{"formula": "transition state for the gas-phase protolysis reaction ReF6 + HI → ReF5I + HF", "case": "reaction path with 2S+1 = 2", "xc": "ωB97X-D3(BJ)", "distance between the Re and F atoms of the bond being broken [angstrom]": 2.03, "MBO of the breaking Re–F bond": 0.65, "distance between the H and I atoms of the bond being broken [angstrom]": 1.71, "MBO of the breaking H–I bond": 0.73, "Re-I distance (forming bond) [angstrom]": 2.87, "Mayer bond order (MBO) of the Re–I bond being formed": 0.67}